{"compound": "hexagonal GaN(112̄0) with a Rb₂S₃(010) overlayer", "method": "r2SCAN+rVV10 with HSE06 band edges", "valence band offset (Rb₂S₃ relative to GaN) [eV]": 0.336, "conduction band offset (Rb₂S₃ relative to GaN) [eV]": -0.468}
{"compound": "YFeO₃(100) with a Si(110) overlayer", "method": "r2SCAN+rVV10 with HSE06 band edges", "valence band offset (Si relative to YFeO₃) [eV]": 2.35, "conduction band offset (Si relative to YFeO₃) [eV]": -0.162}
{"compound": "Fm-3m CrN(100) on R-3m KYS2(10-14)", "method": "r2SCAN+rVV10 with HSE06 band edges", "valence band offset (CrN relative to KYS₂) [eV]": 0.995, "conduction band offset (CrN relative to KYS₂) [eV]": -0.639}
{"compound": "CuInSe₂(101) with a Cr₂O₃(011̄2) overlayer", "method": "r2SCAN+rVV10 with HSE06 band edges", "valence band offset (Cr₂O₃ relative to CuInSe₂) [eV]": -1.67, "conduction band offset (Cr₂O₃ relative to CuInSe₂) [eV]": 2.14}
{"compound": "InSe(0001) (P6₃/mmc) with a GdAlO₃(110) overlayer", "method": "r2SCAN+rVV10 with HSE06 band edges", "remark": "4f levels left out", "valence band offset (GdAlO₃ relative to InSe) [eV]": -1.82, "conduction band offset (GdAlO₃ relative to InSe) [eV]": 3.89}
{"compound": "CaMg₂N₂(0001) with a Sr₃P₄(010) overlayer", "method": "r2SCAN+rVV10 with HSE06 band edges", "valence band offset (Sr₃P₄ relative to CaMg₂N₂) [eV]": -0.150, "conduction band offset (Sr₃P₄ relative to CaMg₂N₂) [eV]": -1.96}
{"compound": "Immm CsO(011) on I-42d CuGaS2(101)", "method": "r2SCAN+rVV10 with HSE06 band edges", "valence band offset (CsO relative to CuGaS₂) [eV]": 1.45, "conduction band offset (CsO relative to CuGaS₂) [eV]": 2.50}
{"compound": "BeTe(110) with a Rb₂Se(110) overlayer", "method": "r2SCAN+rVV10 with HSE06 band edges", "valence band offset (Rb₂Se relative to BeTe) [eV]": -1.41, "conduction band offset (Rb₂Se relative to BeTe) [eV]": -1.17}
{"compound": "Cu₂ZnSnS₄(001) with a CaZnF₄(001) overlayer, fit 2", "method": "r2SCAN+rVV10 with HSE06 band edges", "valence band offset (CaZnF₄ relative to Cu₂ZnSnS₄) [eV]": -5.05, "conduction band offset (CaZnF₄ relative to Cu₂ZnSnS₄) [eV]": 1.44}
{"compound": "FeAs₂(010) with a t-ZrO₂(001) overlayer, fit 2", "method": "r2SCAN+rVV10 with HSE06 band edges", "valence band offset (ZrO₂ relative to FeAs₂) [eV]": -3.61, "conduction band offset (ZrO₂ relative to FeAs₂) [eV]": 0.760}
{"compound": "Fm-3m GeTe(100) on F-43m AlP(100), fit 2", "method": "r2SCAN+rVV10 with HSE06 band edges", "valence band offset (GeTe relative to AlP) [eV]": 1.17, "conduction band offset (GeTe relative to AlP) [eV]": -0.816}
{"compound": "Rb₂SnCl₆(111) with a Ca₂PI(0001) overlayer", "method": "r2SCAN+rVV10 with HSE06 band edges", "valence band offset (Ca₂PI relative to Rb₂SnCl₆) [eV]": 2.56, "conduction band offset (Ca₂PI relative to Rb₂SnCl₆) [eV]": 1.11}
{"compound": "cubic GeTe(110) with a La₂Zr₂O₇(110) overlayer", "method": "r2SCAN+rVV10 with HSE06 band edges", "valence band offset (La₂Zr₂O₇ relative to GeTe) [eV]": -3.34, "conduction band offset (La₂Zr₂O₇ relative to GeTe) [eV]": 1.92}
{"compound": "KH(100) with a MgF₂(100) overlayer", "method": "r2SCAN+rVV10 with HSE06 band edges", "valence band offset (MgF₂ relative to KH) [eV]": -6.02, "conduction band offset (MgF₂ relative to KH) [eV]": -0.895}
{"compound": "PbClF(001) with a Te(101̄0) overlayer", "method": "r2SCAN+rVV10 with HSE06 band edges", "valence band offset (Te relative to PbClF) [eV]": 3.47, "conduction band offset (Te relative to PbClF) [eV]": -0.401}
{"compound": "Si(111) with a RbBr(100) overlayer, fit 2", "method": "r2SCAN+rVV10 with HSE06 band edges", "valence band offset (RbBr relative to Si) [eV]": -3.14, "conduction band offset (RbBr relative to Si) [eV]": 1.11}